gaseous PtHMe(cod), name: (1,5-cyclooctadiene)hydrido(methyl)platinum; G0W0@ωB97X-D3(BJ)//ωB97X-D3(BJ) (remark: not checked against measurements); binding energy of the occupied level numbered 13 from the HOMO, degenerate sets counted once 15.2 eV; binding energy of the occupied level numbered 14 from the HOMO, degenerate sets counted once 15.9 eV; binding energy of the occupied level numbered 15 from the HOMO, degenerate sets counted once 16.9 eV; binding energy of the occupied level numbered 16 from the HOMO, degenerate sets counted once 17.7 eV; binding energy of the occupied level numbered 17 from the HOMO, degenerate sets counted once 18.5 eV; binding energy of the occupied level numbered 18 from the HOMO, degenerate sets counted once 20.0 eV
gaseous InMe(Me-amd), name: (N,N'-dimethylacetamidinato)(methyl)indium; G0W0@ωB97X-D3(BJ)//ωB97X-D3(BJ) (remark: not checked against measurements); binding energy of the occupied level numbered 13 from the HOMO, degenerate sets counted once 14.7 eV; binding energy of the occupied level numbered 14 from the HOMO, degenerate sets counted once 15.6 eV; binding energy of the occupied level numbered 15 from the HOMO, degenerate sets counted once 16.2 eV; binding energy of the occupied level numbered 16 from the HOMO, degenerate sets counted once 16.2 eV; binding energy of the occupied level numbered 17 from the HOMO, degenerate sets counted once 17.2 eV; binding energy of the occupied level numbered 18 from the HOMO, degenerate sets counted once 21.1 eV
gaseous Mn(OAc)2, name: bis(acetato)manganese; G0W0@ωB97X-D3(BJ)//ωB97X-D3(BJ) (remark: not checked against measurements); binding energy of the occupied level numbered 13 from the HOMO, degenerate sets counted once 14.6 eV; binding energy of the occupied level numbered 14 from the HOMO, degenerate sets counted once 16.1 eV; binding energy of the occupied level numbered 15 from the HOMO, degenerate sets counted once 16.3 eV; binding energy of the occupied level numbered 16 from the HOMO, degenerate sets counted once 16.6 eV; binding energy of the occupied level numbered 17 from the HOMO, degenerate sets counted once 18.5 eV; binding energy of the occupied level numbered 18 from the HOMO, degenerate sets counted once 24.3 eV
gaseous WF3Cl, name: chlorotrifluorotungsten; G0W0@ωB97X-D3(BJ)//ωB97X-D3(BJ) (remark: not checked against measurements; a ground state's spin is unsure); binding energy of the occupied level numbered 13 from the HOMO, degenerate sets counted once 37.6 eV